Task: estimate the mBEEF result for TaSe5 in Cmcm (+0.5% biaxial strain in the (100) plane).
Answer: computed VBM–CBM gap 0.0 eV

Task: estimate the B1WC result for orthorhombic CO2 in Pbcn, orthorhombic (pressurized to 2 GPa).
Answer: computed VBM–CBM gap 8.3 eV

Q: What does r2SCAN-L give for Au3TeF8 in C222?
A: The computed VBM–CBM gap is 0.0 eV.

Q: What does HSE06 hybrid DFT give for Ga2Se3 in P61 (on the lattice of Ga2S3)?
A: The computed VBM–CBM gap is 2.1 eV.
Experiment gives unstrained Ga2Se3 (phase not stated) a band gap of 2.0 eV.

Task: estimate the evGW0@PBEsol result for orthorhombic YSc3AlN5 in Imm2, orthorhombic.
Answer: computed VBM–CBM gap 1.2 eV

Task: estimate the TASK result for orthorhombic Si4Ge3Sn in Cmm2, orthorhombic.
Answer: computed VBM–CBM gap 0.6 eV

Task: estimate the HSE12 result for orthorhombic TiTaIrNi5 in Pmm2, orthorhombic (-0.5% (010) biaxial strain).
Answer: computed VBM–CBM gap 0.0 eV

Task: estimate the HSE06+D3(BJ) result for triclinic C10H11NTe in P-1, triclinic.
Answer: computed VBM–CBM gap 3.7 eV

Q: What does PBEsol+D3(BJ) give for cubic C4H6AuF6N2P in Pa-3, cubic (-2% axial strain in the [110] direction) (remark: doubtful: the cells may differ in a second way, such as a distortion that only some of them made, so their differences needn't come from the stated change)?
A: The computed VBM–CBM gap is 4.5 eV.

Q: What does HSE06 hybrid DFT give for orthorhombic MnBr2Cl in Ama2, orthorhombic?
A: The computed VBM–CBM gap is 0.0 eV.

Task: estimate the HSE06 hybrid DFT result for FeSeO in P21/c (at 5 GPa).
Answer: computed VBM–CBM gap 3.0 eV

Q: What does optB88-vdW give for trigonal RuGe4 in P3121, trigonal?
A: The computed VBM–CBM gap is 0.0 eV.

Task: estimate the HSE06+D3 result for Si2H2Cl4 in P21/c (at 1 GPa).
Answer: computed VBM–CBM gap 5.8 eV

Q: What does r2SCAN+rVV10 give for rhombohedral NiTeBr in R3m, rhombohedral?
A: The computed VBM–CBM gap is 0.0 eV.

Q: What does GFN1-xTB (tight binding) give for hexagonal NbS in P63/mmc, hexagonal (initial structure: wurtzite)?
A: The computed VBM–CBM gap is 0.0 eV.

Q: What does PBEsol0 give for monoclinic Zn4SbP3Br4 in Cm, monoclinic (keeping the Zn4SbP3I4 lattice)?
A: The computed VBM–CBM gap is 1.3 eV.